Calculated properties

We ran PBE0-D3(BJ) on gaseous SiH3(GeH3) and found that its distance from the central Si to the ligand H atom is 1.486 Å, its distance from the central Si to the ligand Ge atom is 2.370 Å, its IAO net atomic charge on the central silicon atom is 0.33 e and its QTAIM charge on the central Si is 2.16 e.

When rock-salt NbC (Fm-3m) is calculated with r2SCAN (remark: not checked against measurements), the ρ₀λ product (constant mean free path approximation) is 7.17 ×10⁻¹⁶ Ω m².

We ran scalar-relativistic MP2 on an isolated Nb⁰–Re⁰ atom pair (lowest electronic state found, relative to the separate atoms) (remark: not checked against measurements; lacks spin-orbit coupling, which matters here; less sure, as one determinant describes the pair poorly; far from CCSD(T), as second order isn't enough) and found that its interatomic potential energy U(r) at r = 1.4 Å is 19.48 eV, its interatomic potential energy U(r) at r = 1.5 Å is 6.864 eV and its interatomic potential energy U(r) at r = 2 Å is -6.505 eV.

When an adlayer of OH on Ir(211) (1.09 nm² cell) is calculated with RPBE//rev-vdW-DF2 (remark: at best metastable in rev-vdW-DF2; lies above a mixture of thinner and denser layers in rev-vdW-DF2), the adlayer formation energy per adsorbate at 7.3/nm², with gaseous H2O and H2 as reference states is 0.15 eV and the adlayer formation energy per adsorbate at 9.1/nm², with gaseous H2O and H2 as reference states is 0.19 eV.

When Ge-H scission by H2O (aq., GeH2(SiH3)-H cluster for SiGe) (3 further explicit waters, in pure water, direct path with no adduct) is calculated with ωB97M-V/SMD//B3LYP-D4 (remark: this method missed its lab check; the change with temperature is unreliable; ωB97M-V's barriers for Ge and SiGe are far above those from measured etch rates), the activation free energy at 80 °C (largest rise from the reactants or any earlier minimum) is 197.9 kJ/mol, the log10 k (Eyring, per bond, k in s⁻¹, 80 °C, pure water) is -16.4, the activation free energy at 160 °C (largest rise from the reactants or any earlier minimum) is 211.1 kJ/mol and the log10 k (Eyring, per bond, k in s⁻¹, 160 °C, pure water) is -12.5.

When the reaction Mo(PhEt)2 → C16H19Mo* + H* (by C-H scission; Mo(PhEt)2 = bis(ethylbenzene)molybdenum) at a full inhibitor layer of acetic acid (bound by AcOH → C2H3O* + O* + ½ H2; 3.9 per nm²), less one molecule per cell, on pristine Mo(110) (1.54 nm² cell, gas at 10 Pa) is calculated with transition-state theory on r2SCAN+rVV10 (remark: not checked against measurements; an unconfirmed saddle; the inhibitors move aside, over an unknown barrier; with estimated vibrations), the log10 of the reverse rate constant in s⁻¹ at 250 °C is 6.2 and the log10 of the reactive uptake coefficient at 250 °C is 0.0.

When gaseous WOS2 (name: oxodisulfidotungsten) is calculated with CCSD(T)//ωB97X-D3(BJ) (remark: not checked against measurements), the vertical IP is 9.38 eV, the adiabatic ionization energy (rearranged cation) is 9.39 eV, the vertical electron affinity (VEA) is 3.24 eV, the electron affinity E(optimized neutral) − E(optimized anion) is 3.61 eV and the vertical detachment energy of the anion is 4.25 eV.

When an O atom (bonded to 2 In, 1 Ga and 1 Zn at 1.83 to 2.49 Å) in a-InGaZnO (In:Ga:Zn = 3:1:2) (defect-free, quenched sample 3) is calculated with r2SCAN (remark: such values missed their lab check; a learned potential made the glass), the ¹⁷O quadrupolar coupling constant C_Q is 3.51 MHz and the asymmetry parameter of the nuclear quadrupole interaction is 0.40.

We ran PBE0-D3(BJ)//ωB97X-D3(BJ) on gaseous MoCl5(SMe2) (name: pentachloro(dimethyl sulfide)molybdenum) (remark: not checked against measurements; a ground state's spin is unsure) and found that its ionization energy (adiabatic) is 8.48 eV.

We ran r2SCAN+rVV10 on TiCl4 adsorbed on a full inhibitor layer of aniline (bound by aniline + OH* → C6H6N* + H2O; 2.7 per nm²) on amorphous TiO2 with 4.1 OH per nm² (1.46 nm² cell) (remark: not checked against measurements; one patch of a glass that a learned potential made) and found that its adsorption energy for molecular (undissociated) adsorption, negative if favourable is -1.87 eV.

When an In atom (bonded to 6 O; 3.73 Å from the defect) at an O vacancy holding two H (charge 0; as two H on metals; the missing O was bonded to 4 In; nearest metals In at 2.0 Å, In at 2.2 Å, In at 2.3 Å, In at 2.6 Å and In at 3.7 Å) in glassy In2O3 is calculated with HSE06 on r2SCAN geometries (remark: such values missed their lab check, which had only other elements; a learned potential made the glass), the ¹¹⁵In quadrupolar coupling constant C_Q is -117 MHz.

When interstitial Ni in cubic SrTiO3 (Pm-3m) (with the pure elements as reservoirs) is calculated with rev-vdW-DF2 with HSE06 band edges (remark: a lower state may be missing; not checked against measurements), the formation energy with the Fermi level at midgap is 1.54 eV and the equilibrium charge state for a mid-gap Fermi level is 2 e.

We ran r2SCAN on the 13 O atoms (those within 4 Å of the defect) at an O vacancy holding one H (charge +1; as H on metal; the missing O was bonded to 2 Ga and 1 Zn; nearest metals Ga at 1.9 Å, Zn at 2.4 Å, Ga at 2.9 Å, Ga at 3.0 Å and In at 3.5 Å) in amorphous InGaZnO4 (remark: not checked against measurements; a learned potential made the glass; without the cell's charged background, about 0.2 eV higher per unit of positive charge) and found that its mean initial-state chemical shift in O 1s binding energy with respect to the same sites in the defect-free host is 0.07 eV.

We ran TASK on r2SCAN geometries on β-Ga2O3 (C2/m) with Mo on 2.5% of the Ga sites (9.5×10²⁰ cm⁻³) (periodic array of neutral dopants, site beside 6 O, at the undoped r2SCAN lattice, no spin-orbit coupling) (remark: not checked against measurements) and found that its mean energy of the minority-spin Mo d level in the conduction band (above the valence band edge) is 6.43 eV, its bottom of the minority-spin Mo d level in the conduction band (above the valence band edge) is 6.17 eV, its top of the minority-spin Mo d level in the conduction band (above the valence band edge) is 6.75 eV, its occupancy f of the Mo-d level in the CB (minority spin) is 0.0 % and its share on Mo of the minority-spin Mo d level in the conduction band is 71 %.

We ran r2SCAN on In-doped wurtzite AlN with In on 16.7% of cation sites ((0001) film at +3% biaxial strain, one quasi-random Al40In8N48 cell, uniform polarization reversal through the layered hexagonal structure) (remark: the same calculation in r2SCAN+rVV10 missed its lab check; real films switch at far lower fields) and found that its theoretical intrinsic coercivity from the steepest slope of the polarization-reversal path, forward is 29.0 MV/cm and its Ec (intrinsic, max. path slope, backward) is 28.9 MV/cm.

When MoO2Br2(a) + Si(a) → MoO2Br(a) + SiBr(a) on Mo3Si(110) (Si-terminated) is calculated with optB88-vdW//rev-vdW-DF2 (remark: this method puts whole depositions too far uphill), the surface reaction energy ΔE, each adsorbate in its own cell is 0.26 eV.